Crystal	Space group	System	Theory	Remark	Result
MgCdHg3S5	R3m	-	HSEsol	-	calculated smallest direct gap 0.992 eV; harmonic mean of the directional hole effective masses 0.272 m_e
NaP	-	(001) film, about 10 Å thick	HSEsol	-	ionisation energy 3.0 eV
Zn3CdSn4As6Sb2	P1	-	PET-MAD-S 1.6+D3(BJ) (machine-learned potential)	-	mean atomic volume 27 Å³ per atom
monoclinic Sr-In-Bi compound Sr$_2$In$_3$Bi$_2$	C2/m	(100) surface plane, 11.2-Å-thick slab	rVV10	doubtful: it includes the strain energy of another functional's geometry	surface energy 0.4 J/m²
tetragonal ordered IrIn$_{0.2}$Al$_{0.8}$	P4/mmm	(110) surface plane, 8.4-Å-thick slab	DFT (r2SCAN)	-	workfunction 5.0 eV
monoclinic Ga$_3$AlBAs$_5$	Cm	-	DFT-PBEsol	-	CBM effective mass 0.29 m_e
tetragonal Li$_2$CdSiS$_4$	I$\bar{4}$	-	hybrid DFT (HSE06)	-	mean atomic volume 21 Å³ per atom
orthorhombic strontium scandate (SrSc$_2$O$_4$)	Cmcm	-	DFT (r2SCAN)	-	lattice constant a 3.179 Å; unit cell dimension b 10.45 Å; length of lattice vector c 10.60 Å
tetragonal Ca-Au-In compound CaAu$_2$In$_2$	I4/mmm	(100) surface plane, 6.5-Å-thick slab	r2SCAN+D3(BJ)-ATM	-	workfunction 3.8 eV
CdHgSSe	Pmn21	(100) surface, 8.5 Å film	DFT (LDA)	-	calculated energy band gap 1.1 eV
orthorhombic bismuth indium selenide BiInSe$_3$	Pnma	-	DFT-PBEsol	-	harmonic mean of the directional hole effective masses 0.853 m_e; isotropic shear modulus μ (Hill approximation) 12.76 GPa; isotropic Young's modulus in the Voigt–Reuss–Hill (VRH) scheme 34.12 GPa; Poisson's ratio (Hill) 0.337; longitudinal wave velocity of the polycrystalline aggregate 2.744 km s⁻¹
hexagonal La-Pt-Ni compound LaPt$_2$Ni$_3$	P6/mmm	-	PBEsol+DMFT	-	largest long-lived d-shell local moment in the paramagnetic state 0.277 μB; largest unscreened (instantaneous) d-shell local moment 1.050 μB; quasiparticle mass enhancement 1.984
tetragonal platinum gallium arsenide Pt$_5$GaAs	P4/mmm	Sn$_\text{As}$, 1 out of 4	LDA (VWN)	-	DOS near E$_F$ (about ±0.4 eV) 0.323 states/eV per atom
orthorhombic titanium niobium oxide TiNbO$_4$	Pmma	-	DFT-PBEsol	doubtful	ΔH$_f$ -2.7 eV atom⁻¹
monoclinic SrSbO$_2$Cl	P2$_1$/m	-	hybrid DFT (HSE06)	-	calculated energy band gap 4.5 eV
hexagonal Ru-Pt compound Ru$_5$Pt	P$\bar{6}$2m	neutral V$_\text{Ru}$ (next to 3 Pt and 9 Ru), 36-atom cell, Ru-rich growth conditions	hybrid DFT (HSE06)	doubtful: it includes the strain energy of another functional's geometry	ΔE$_f$ 2.7 eV
w-BN	P63mc	Ni substituting for B, 1 in 36	BLYP	-	total spin moment per cell 3 μB; highest spin magnetic moment among all atomic sites 1.622 μB
hexagonal Mg-Pt-Al compound Mg$_3$Pt$_3$Al$_2$	P6$_3$/mcm	neutral V$_\text{Al}$, 32-atom supercell, referenced to the pure elements	BEEF-vdW	doubtful	ΔE$_f$ 2.0 eV
tetragonal Mg-Zr-Pt compound Mg$_2$ZrPt$_3$	P4/mmm	neutral Zr$_\text{Pt}$ (next to 8 Mg and 4 Pt), 24-atom supercell, referenced to the pure elements	hybrid DFT (HSE06)	doubtful: it includes the strain energy of another functional's geometry	ΔE$_f$ 3.2 eV
Pt2PdSi4	R-3m	-	HISS	-	calculated energy band gap 0.0 eV
monoclinic niobium titanium carbide Nb$_2$TiC$_3$	C2/m	neutral Ti$_\text{Nb}$ (site 2 of 3), 36-atom supercell, referenced to the pure elements	hybrid DFT (HSE06)	doubtful: it includes the strain energy of another functional's geometry	ΔE$_f$ -0.7 eV
orthorhombic PbZn$_2$CdSSe$_3$	Pmm2	-	hybrid DFT (HSE06)	-	calculated energy band gap 1.6 eV
tetragonal Zr-Pd-Al compound ZrPdAl$_5$	P4/mmm	Pt$_\text{Pd}$, 1 out of 4	DFT (r2SCAN)	-	DOS near E$_F$ (about ±0.4 eV) 0.355 states/eV per atom
TiMo2Si2C5	P3m1	neutral C vacancy (site 1 of 5), 40-atom cell	OFR2	-	DOS near E$_F$ (about ±0.4 eV) 0.507 states/eV per atom